vdW-DF2 predicts that neutral F at an interstitial site (Fᵢ) in SnGe₉Si₂ in P4̄m2 (48-atom supercell, elemental reference states) (remark: doubtful: it includes the strain energy of another functional's geometry) has a defect formation energy of -2.25 eV.

PET-OMat-S (machine-learned potential) gives a neutral Ni vacancy in Sc2NiAl in Pmm2 (32-atom cell, from the pure elements) a defect formation energy of 1.66 eV.